Simulation summary

Sr2AlNbO6 (P4/mmm) / SevenNet-l3i5 (machine-learned potential) / second-order elastic constant C44 96.30 GPa / Voigt-Reuss-Hill Poisson ratio ν_VRH 0.250 / longitudinal sound velocity v_l (polycrystalline) 7.485 km s⁻¹ / transverse wave speed c_T in a polycrystalline solid 4.322 km s⁻¹ / Debye temperature derived from elastic moduli 615.6 K
chromium monosilicide (Pm-3m) / MACE-MPA-0 (machine-learned potential) / ΔE_f -0.08 eV atom⁻¹; vs measured: CrSi (P213): formation enthalpy -53.3 kJ/mol (298 K, Knudsen effusion mass spectrometry)
Nb3AlC2 (P63/mmc) / DFT (PBEsol) / ΔE_f -0.65 eV atom⁻¹
Hf3Nb5N8 (Fmm2), biaxially strained by +3% in the (001) plane / LAK (remark: doubtful: the average over energy may be far from the value at the Fermi level itself, and can even change the other way) / density of electronic states g(E) within roughly 0.4 eV on either side of the Fermi level 0.327 states/eV per atom
AlGaP2 (P3m1) / PET-MAD-S 1.6 (machine-learned potential) / atomic volume 20.4 Å^3/atom
Pb3HfF10 (Pmmm) / DFT (LDA) (remark: doubtful: it includes the strain energy of another functional's geometry) / ΔE_f -2.94 eV atom⁻¹
Al2NP (P-4m2), (110)-plane biaxial strain: +2.4%, cell clamped out of plane / DFT (PBE) / lowest zone-centre optic mode frequency (negative when imaginary) 205.0 cm-1
rock-salt zirconium(III) nitride (Fm-3m), (001)-plane biaxial strain: +3%, cell clamped out of plane / DFT (PBE) / lowest zone-centre optic mode frequency (negative when imaginary) 397.2 cm-1
Ti4C3N (R-3m), lattice fixed to that of Hf4C3N / SCAN / density of electronic states g(E) within roughly 0.2 eV on either side of the Fermi level 0.223 states/eV per atom
Mn2CoPdNi12 (I4/mmm) / DFT (PBEsol) / atomic volume 10.9 Å^3/atom
Cr3Fe3Bi2 (P-6m2) / MACE-MPA-0 (machine-learned potential) / atomic volume 16.4 Å^3/atom
RbNbSe3 (Amm2) / DFT (PBEsol) (remark: without LO-TO splitting) / ω_max(Γ) 286 cm-1